compound & space group & system & functional & remark & result \\
\hline
GaN & P63mc & Mn on Ga's site at the I2 stacking fault on (0001), charge -1 & PBEsol on r²SCAN geometries & not checked against measurements & segregation energy (on the site nearest the fault plane, negative if bound, from the side of the polar fault on which the guest's energy is lower) 0.032 eV; segregation energy (on the lowest site near the fault, negative if bound, from the side of the polar fault on which the guest's energy is lower) -0.017 eV \\
hexagonal CSi & #186 & Pb on Si's site at the double Shockley stacking fault (6,2) on (0001), 4H polytype, Zhdanov notation read towards the Si face, charge state 0 & r²SCAN (VASP) & not checked against measurements & segregation energy (on the site nearest the fault plane, negative if bound, from the bulk's hexagonal site) 0.046 eV; segregation energy (on the lowest site near the fault, negative if bound, from the bulk's hexagonal site) 0.045 eV \\
cubic Nb & #229 & Cu on Nb's site at the top of the slip by 1/2[1-11] on (110) & RPBE on r²SCAN geometries & not checked against measurements & segregation energy (on the site nearest the fault plane, negative if bound) -0.011 eV \\
hexagonal Ru & #194 & Hf on Ru's site at the top of the slip by 1/3[1-100] on (0001) & PBEsol on r²SCAN geometries & not checked against measurements; the reference site may not be converged & segregation energy (on the site nearest the fault plane, negative if bound) -0.676 eV \\
cubic Ta & #229 & Hf on Ta's site at the coherent twin boundary on (112), after shear displacement parallel to the boundary plane, starting from the ideal structure & DFT-r2SCAN & not checked against measurements & segregation energy (on the site nearest the fault plane, negative if bound) -0.132 eV \\
AlAs & F-43m & Cd on Al's site at the antiphase boundary on (110), after sliding sideways from the ideal structure, charge -1 & PBEsol on r²SCAN geometries & not checked against measurements; the reference site may not be converged & segregation energy (on the site nearest the fault plane, negative if bound) 0.046 eV; segregation energy (on the lowest site near the fault, negative if bound) -0.104 eV \\
one substitutional chlorine atom on the molybdenum sublattice 2.4 Å below the hexagonal MoSi$_{2}$(10$\bar{1}$1) surface terminated by silicon & - & Cl displaced from the lattice site after relaxation & rev-vdW-DF2 & this method missed its lab check on pure metals; metastable, as a structure with a displaced host atom lies over 1 eV lower; reference state: a host atom moved far off its site & segregation energy (from the like site 4.6 Å deep, negative if this site is favored) 0.03 eV \\
one copper atom incorporated in delta-phase Ni$_{2}$Si at the silicon lattice site 3.1 Å below the (100) surface terminated by nickel & - & b < a < c setting & r²SCAN+rVV10 on rescaled rev-vdW-DF2 geometries & the same calculation in rev-vdW-DF2 missed its lab check on pure metals & segregation energy (from the like site 3.5 Å deep, negative if this site is favored) 0.21 eV \\